Computed values

| Compound | Symmetry | Case | Method | Remark | Result |
|---|---|---|---|---|---|
| monoclinic HfO2 | - | C-Y pair (C_O–Y_Hf), in its lowest form at each charge | r2SCAN | not checked against measurements | minimum principal component of the elastic dipole tensor, charge state +3, Fermi level at the valence band maximum (positive for expansion) 2.2 eV; second-largest principal value of the elastic dipole tensor P_ij at q = +3 with the Fermi level at the valence band edge (positive sign for expansion) 14.3 eV; largest eigenvalue of the defect force-dipole tensor at charge +3, with the Fermi level at the valence band edge (positive when the defect expands the lattice) 20.7 eV |
| bixbyite In2O3 | Ia-3 | Sn on In's site next to a vacancy of In, in its lowest form at each charge | HSE06 | not checked against measurements | minimum principal component of the elastic dipole tensor, charge state -2, Fermi level at the valence band maximum (positive for expansion) 1.3 eV; second-largest principal value of the elastic dipole tensor P_ij at q = -2 with the Fermi level at the valence band edge (positive sign for expansion) 3.3 eV; largest eigenvalue of the defect force-dipole tensor at charge -2, with the Fermi level at the valence band edge (positive when the defect expands the lattice) 8.1 eV |